Simulation summary

Q: What does r²SCAN give for monoclinic Ca4Au4As3P (space group Cm, #8) (remark: doubtful)?
A: The aggregate shear-wave velocity VS is 2.147 km s⁻¹ and the elastic-constant Debye temperature TD is 254.4 K.

Task: estimate the PBEsol result for orthorhombic Cd2MgSeTe2 (space group Imm2, #44).
Answer: aggregate shear-wave velocity VS 1.644 km s⁻¹ and elastic-constant Debye temperature TD 174.3 K

Q: What does MACE-MPA-0 (machine-learned potential) give for tetragonal CsRbPdH4 (space group P-4n2, #118)?
A: The aggregate shear-wave velocity VS is 1.275 km s⁻¹ and the elastic-constant Debye temperature TD is 149.5 K.

Q: What does PBEsol give for cubic Nb6SnIr (space group Pm-3, #200)?
A: The aggregate shear-wave velocity VS is 2.866 km s⁻¹ and the elastic-constant Debye temperature TD is 369.0 K.

Task: estimate the rVV10 result for tetragonal SrMnAs (space group P4/nmm, #129) (remark: not the ground state).
Answer: aggregate shear-wave velocity VS 2.207 km s⁻¹ and elastic-constant Debye temperature TD 252.7 K

Task: estimate the PBE0 result for Rb2K2BeAsP (space group R3m).
Answer: aggregate shear-wave velocity VS 1.601 km s⁻¹ and elastic-constant Debye temperature TD 162.5 K

Q: What does PBEsol give for tetragonal BaRhCoSb2 (space group I-4m2, #119)?
A: The aggregate shear-wave velocity VS is 1.923 km s⁻¹ and the elastic-constant Debye temperature TD is 225.6 K.

Task: estimate the PET-OMat-S (machine-learned potential) result for orthorhombic La2Cu4Zn3Hg (space group C222, #21).
Answer: aggregate shear-wave velocity VS 1.414 km s⁻¹ and elastic-constant Debye temperature TD 177.7 K

Task: estimate the r²SCAN result for monoclinic HfZr2PtS8 (space group C2/m, #12).
Answer: aggregate shear-wave velocity VS 2.324 km s⁻¹ and elastic-constant Debye temperature TD 272.2 K

Q: What does HSE06 give for Ca4MgZnO6 (space group C2/m)?
A: The aggregate shear-wave velocity VS is 4.095 km s⁻¹ and the elastic-constant Debye temperature TD is 589.2 K.

Task: estimate the MACE-MPA-0 (machine-learned potential) result for monoclinic Ba2SrCu3O6 (space group C2/m, #12).
Answer: aggregate shear-wave velocity VS 3.068 km s⁻¹ and elastic-constant Debye temperature TD 412.1 K

Q: What does PBEsol give for Be2Cd3SSe4 (space group Imm2)?
A: The aggregate shear-wave velocity VS is 2.187 km s⁻¹ and the elastic-constant Debye temperature TD is 258.7 K.

Task: estimate the HSE06 result for CoPt2Cu (space group P4/mmm).
Answer: aggregate shear-wave velocity VS 2.059 km s⁻¹ and elastic-constant Debye temperature TD 286.2 K

Task: estimate the PBEsol result for orthorhombic In2SMoO8 (space group Cmmm, #65).
Answer: aggregate shear-wave velocity VS 3.630 km s⁻¹ and elastic-constant Debye temperature TD 540.2 K

Q: What does PBEsol give for Ag4Sn2SeS3Te2 (space group P1)?
A: The aggregate shear-wave velocity VS is 1.525 km s⁻¹ and the elastic-constant Debye temperature TD is 171.3 K.

Q: What does HSE06 give for orthorhombic FeRuIr6 (space group Cmmm, #65) (remark: not the ground state; doubtful)?
A: The aggregate shear-wave velocity VS is 3.308 km s⁻¹ and the elastic-constant Debye temperature TD is 455.5 K.

Task: estimate the PET-OMAD-S (machine-learned potential) result for Mg2CdZnSe2S2 (space group C2).
Answer: aggregate shear-wave velocity VS 2.125 km s⁻¹ and elastic-constant Debye temperature TD 247.4 K

Task: estimate the PBEsol result for monoclinic K2SnSeTe (space group P2_1/m, #11).
Answer: aggregate shear-wave velocity VS 1.418 km s⁻¹ and elastic-constant Debye temperature TD 140.0 K

Q: What does PET-OMat-S (machine-learned potential) give for triclinic CsSnTeS2 (space group P1, #1)?
A: The aggregate shear-wave velocity VS is 1.176 km s⁻¹ and the elastic-constant Debye temperature TD is 115.5 K.

Task: estimate the SevenNet-0 (machine-learned potential) result for tetragonal Sc6CoIr3Sn2 (space group I4mm, #107).
Answer: aggregate shear-wave velocity VS 1.766 km s⁻¹ and elastic-constant Debye temperature TD 223.4 K

Q: What does PBEsol give for triclinic SrCu2GeS3Se (space group P1, #1)?
A: The aggregate shear-wave velocity VS is 2.037 km s⁻¹ and the elastic-constant Debye temperature TD is 245.6 K.

Q: What does SevenNet-l3i5 (machine-learned potential) give for Ba3Hf3Sb5P (space group Cm)?
A: The aggregate shear-wave velocity VS is 1.744 km s⁻¹ and the elastic-constant Debye temperature TD is 184.0 K.

Q: What does PBEsol give for YGa (space group Cmcm)?
A: The aggregate shear-wave velocity VS is 2.832 km s⁻¹ and the elastic-constant Debye temperature TD is 328.1 K.

Task: estimate the PBEsol result for orthorhombic Li3TaSe2Te2 (space group Cmm2, #35).
Answer: aggregate shear-wave velocity VS 1.070 km s⁻¹ and elastic-constant Debye temperature TD 111.8 K

Task: estimate the r²SCAN result for orthorhombic AgBiSBr2 (space group Cmcm, #63).
Answer: aggregate shear-wave velocity VS 1.567 km s⁻¹ and elastic-constant Debye temperature TD 175.3 K

Task: estimate the PET-OMAD-S (machine-learned potential) result for monoclinic Ba3Sr5Si16 (space group Pm, #6).
Answer: aggregate shear-wave velocity VS 2.342 km s⁻¹ and elastic-constant Debye temperature TD 262.1 K

Task: estimate the PBEsol result for tetragonal Al3P2As (space group I-4m2, #119).
Answer: aggregate shear-wave velocity VS 3.922 km s⁻¹ and elastic-constant Debye temperature TD 469.3 K

Task: estimate the PBEsol result for orthorhombic SrAl (space group Cmcm, #63).
Answer: aggregate shear-wave velocity VS 2.256 km s⁻¹ and elastic-constant Debye temperature TD 234.5 K

Task: estimate the PET-OMat-S (machine-learned potential) result for NbZn3Pt4 (space group I4/mmm).
Answer: aggregate shear-wave velocity VS 1.827 km s⁻¹ and elastic-constant Debye temperature TD 247.4 K

Q: What does PBEsol give for orthorhombic Zr3Ru (space group Immm, #71)?
A: The aggregate shear-wave velocity VS is 2.681 km s⁻¹ and the elastic-constant Debye temperature TD is 332.2 K.

Q: What does PBEsol give for orthorhombic Cs3RbI4 (space group Cmmm, #65)?
A: The aggregate shear-wave velocity VS is 1.099 km s⁻¹ and the elastic-constant Debye temperature TD is 96.75 K.

Q: What does PET-OMat-S (machine-learned potential) give for monoclinic K3NaCu2As2 (space group Pm, #6)?
A: The aggregate shear-wave velocity VS is 1.812 km s⁻¹ and the elastic-constant Debye temperature TD is 200.5 K.